First-principles data

## (001) slab of Hf0.5Zr0.5O2 in the monoclinic P21/c phase between shorted W(110) capacitor plates, 8 cation planes thick, ordered alloy, clamped to the polar phase's lattice, twofold axis a along the polar phase's long axis, bcc W strained to fit the film, abrupt single-domain model, at the wider of its two interfaces
r2SCAN+rVV10 results
remark: not checked against measurements; the film reconstructed here
interfacial separation (outermost film cations to first electrode plane): 2.75 Å
buckling of the interfacial electrode plane: 0.31 Å
Bader charge per unit area of the electrode half nearer the interface: 1.48 e/nm²
avg. Bader charge, outermost film O: -1.27 e
furthest extent of the film's oxygen beyond its last cation layer towards the electrode: 1.22 Å

## wurtzite Al0.67Sc0.33N(0001) thin-film capacitor with its top and bottom Al(111) electrodes shorted together, 8 cation planes thick, ordered alloy with zigzag chains of the rarer cation, fcc Al strained to fit the film, abrupt single-domain model, with 1 N removed and 1 O added for each outermost cation at its top interface, polarized away from the top interface, at the interface that the polarization points toward
r2SCAN+rVV10 results
remark: not checked against measurements
interfacial separation (outermost film cations to first electrode plane): 2.68 Å
buckling of the interfacial electrode plane: 0.06 Å
Bader charge per unit area of the electrode half nearer the interface: -3.14 e/nm²
avg. Bader charge, outermost film N: -2.24 e
furthest extent of the film's nitrogen beyond its last cation layer towards the electrode: -0.52 Å